Calculated properties

Crystal, Space group, Case, observed, Theory, Remark, Calculated direct band gap [eV]
Lu2CaS4, Fd-3m, -, -, HSE06@PBE, -, 3.713
GeSi2N4, R3m, pressure: 2.5 GPa, -, HSE06@PBE, -, 4.087
GaB2Al3As6, P31m, -, -, HSE06@PBE, -, 1.282
BaSrIn2O5, Cc, uniaxial [100] strain of +0.5%, -, DFT (PBE), -, 1.021
MgS, P63mc, pressure: 12 GPa, -, DFT (PBEsol), -, 3.982
WMo2Si6, C222, "uniaxial [001] strain of -2.4%, laterally clamped", -, PBE0, -, 1.669
CdGaS2Cl, P2/m, -, -, HSE06@PBE, -, 1.522
PbGe3S4, Pm, -, -, GW (G₀W₀@PBEsol), -, 1.621
RbLiNb2O6, R3, using the KLiNb2O6 cell parameters, -, DFT (PBE), -, 4.023
SnO, -, "sheet, +2.25% uniaxial strain in its plane, at right angles to a shortest lattice vector, other dimensions held", -, DFT (PBE), -, 2.884
TeMoO6, Pmm2, pressure: 12 GPa, -, DFT (PBE), doubtful: the gap is so narrow that the bands may be crossed or inverted, 1.355
GeSi7, R3m, -, -, DFT (PBE), -, 1.314
KMoS2, P-1, "uniaxial [100] strain of +2%, laterally clamped", -, SCAN, -, 0.965
SrTiO3, P4mm, biaxially strained by +1.6% in the (001) plane, "unstrained SrTiO3 (cubic perovskite, Pm-3m): smallest direct gap = 3.75 eV", DFT (PBEsol), -, 2.132
Ba2SrTi3O9, Cmmm, uniaxial [100] strain of -1.2%, -, DFT (PBEsol), -, 1.848
TiGeO4, Cmmm, using the SnGeO4 cell parameters, -, hybrid DFT (HSE06), -, 2.481
Pb3ZrTi2O9, P4mm, biaxially strained by +2.4% in the (100) plane, -, DFT (r2SCAN), -, 3.216
xenotime-type ScPO4, -, "uniaxial [110] strain of +1.5%, laterally clamped", -, DFT (PBE), -, 4.841
C3Si, P-4m2, -, -, GW (G₀W₀@PBE), -, 2.856
GeS, -, "2D sheet, using the GeSe cell parameters", -, GLLB-SC, -, 3.029
MoSe2, -, sheet, -, hybrid DFT (HSE06), -, 2.064
Pb2OF5, C2/m, on the lattice of Sn2OF5, -, HSE06@PBE, -, 2.526
HfTiO4, Pmn21, applied [001]–[010] shear of +3.38%, -, hybrid DFT (HSE06), -, 5.119
GaAlBN3, P3m1, -, -, DFT (r2SCAN), -, 3.648
cubic ZnS, -, applied [001]–[110] shear of +1.2%, "unstrained ZnS (zinc blende, F-43m): band gap = 3.68 eV (direct, bulk)", PBE+D4, -, 2.079
PbFCl-type BiOBr, -, +2.4% biaxial (001) strain at constant perpendicular cell length, "unstrained BiOBr (P4/nmm): smallest direct gap = 3.0 eV (293 K, optical absorption)", HSE06@PBE, -, 3.022
calcite-type AlBO3, R-3c, -, -, DFT (PBE), -, 5.933
CuGaBr4, -, "sheet, +2% biaxial strain in its plane", -, DFT (PBE), -, 0.558
Ge3Si3N8, C2, +1.5% biaxial strain in the (001) plane, -, HSE06@PBE, -, 4.354
Mo4SSe7, Pm, +0.75% biaxial strain in the (001) plane, -, rev-vdW-DF2, -, 1.129
NaInS2, R-3m, -, -, GW (G₀W₀@PBE), -, 2.983
ScAlO3, Cm, "uniaxial [100] strain of -2.4%, laterally clamped", -, LAK, -, 3.881